DFT results

According to DFT-PBEsol, matlockite-type CaFCl has a shear modulus (Hill average) of 29.68 GPa, a Young's modulus (Hill average) of 76.27 GPa, an elastic constant C11 of 107.4 GPa, an elastic constant C12 of 36.36 GPa and an elastic constant C13 of 46.07 GPa. According to DFT-PBEsol, HfSiSe (P4/nmm) has a shear modulus (Hill average) of 86.21 GPa, a Young's modulus (Hill average) of 210.7 GPa, an elastic constant C11 of 240.5 GPa, an elastic constant C12 of 78.72 GPa, an elastic constant C13 of 87.76 GPa and an elastic constant C33 of 163.2 GPa. According to PET-OMAD-S (machine-learned potential), 3C-SiC (F4̄3m, cubic) (P = 8 GPa) has a shear modulus (Hill average) of 178.7 GPa, a Young's modulus (Hill average) of 430.9 GPa, an elastic constant C11 of 401.4 GPa, an elastic constant C12 of 165.1 GPa, an elastic constant C44 of 235.9 GPa and a Poisson's ratio (Hill average) of 0.205. Measurements on SiC (F-43m) at ambient pressure find a Young's modulus of 414 GPa (polycrystal, chemically vapor-deposited). Measurements on SiC (cubic, F-43m) at ambient pressure find a C11 of 390 GPa. Measurements on SiC (β, F-43m) at ambient pressure find a C12 of 142 GPa (single crystal, 298 K), a C44 of 256 GPa (single crystal, 298 K) and a Poisson's ratio of 0.17. Measurements on SiC (β, ZnS type, F-43m) at ambient pressure find a shear modulus of 168 GPa. At the PET-OMAD-S (machine-learned potential) level, HfSnS₄ (I4̄, tetragonal) shows a shear modulus (Hill average) of 7.31 GPa, a Young's modulus (Hill average) of 18.27 GPa, an elastic constant C11 of 19.77 GPa, an elastic constant C12 of 2.64 GPa, an elastic constant C13 of 12.65 GPa and an elastic constant C33 of 24.96 GPa. At the DFT-PBEsol level, MgZnO₂ (R3̄m, rhombohedral) (biaxially strained by +4.5% in the (0001) plane) shows a shear modulus (Hill average) of 61.93 GPa, a Young's modulus (Hill average) of 160.5 GPa, an elastic constant C11 of 239.7 GPa, an elastic constant C12 of 73.93 GPa and an elastic constant C13 of 75.86 GPa. At the DFT (LDA) level, Pb₄TeSe₃ (Pm3̄m, cubic) shows a shear modulus (Hill average) of 30.57 GPa, a Young's modulus (Hill average) of 77.45 GPa, an energy of mixing from PbSe and PbTe in the Fm-3m structure of 26.26 meV/atom, a Poisson's ratio (Hill average) of 0.267, a longitudinal speed of sound in a polycrystal of 3.380 km/s and a transverse speed of sound in a polycrystal of 1.907 km/s. According to DFT-PBEsol, defect chalcopyrite HgAl₂S₄ has a shear modulus (Hill average) of 22.49 GPa, a Young's modulus (Hill average) of 57.01 GPa, an elastic constant C11 of 58.93 GPa, an elastic constant C12 of 27.44 GPa and an elastic constant C13 of 34.04 GPa. At the DFT-PBEsol level, SiGe (P3̄m1, trigonal) (+2.4% [0001] uniaxial strain) shows a shear modulus (Hill average) of 52.27 GPa, a Young's modulus (Hill average) of 127.1 GPa, an elastic constant C11 of 155.5 GPa, an elastic constant C12 of 45.05 GPa, an elastic constant C13 of 25.05 GPa and an elastic constant C33 of 168.2 GPa.